When hafnium tritelluride (10-1) on AgScO2(01-12) is calculated with r2SCAN+rVV10 (remark: this method failed a lab check: work of separation), the work of separation is 0.58 J/m².

We ran HSE06 hybrid DFT on indium antimonide (110) covered by InGaSb2(100) [zincblende (110)] (remark: not checked against measurements) and found that its ΔE_v (film relative to the substrate) is 0.05 eV and its ΔE_c (film relative to the substrate) is 0.08 eV.

When cobalt chromite (100) on magnesium aluminate (100) is calculated with r2SCAN+rVV10, the minimum distance across the interface d_min is 1.89 Å.

Experimentally, the interface of Ge with AlAs has a valence band offset of 0.95 eV (in size, amorphous Ge deposited on AlAs(110), photoemission) and a conduction band offset of 0.55 eV (AlAs's edge is the higher, 300 K). When aluminum arsenide (110) covered by germanium(110) is calculated with r2SCAN+rVV10 with HSE06 band edges, the ΔE_v (film relative to the substrate) is 1.30 eV and the ΔE_c (film relative to the substrate) is -0.01 eV.

We ran r2SCAN+rVV10 on silver tetrafluoroaurate (110) on aluminum phosphide (110) and found that its work of separation is 1.04 J/m², its minimum distance across the interface d_min is 1.71 Å and its interfacial dipole is 0.11 eV.

When potassium niobate/silver niobate grown on AgNbO3(001) is calculated with a dielectric-dependent hybrid + SOC, the ΔE_v (first layer relative to the second layer) is -0.763 eV, the theoretical E_g(first layer) is 2.962 eV and the theoretical E_g(second layer) is 2.263 eV.

We ran r2SCAN meta-GGA on amorphous Dy0.9Si0.1O1.55 on GaN (remark: a learned potential made the glass) and found that its density of the dielectric is 7.608 g/cm³ and its optical dielectric constant of the insulator is 3.649.

When tungsten mononitride (0001) on MgO2H2(0001) is calculated with r2SCAN+rVV10, the minimum distance across the interface d_min is 1.95 Å and the interfacial dipole is 2.80 eV.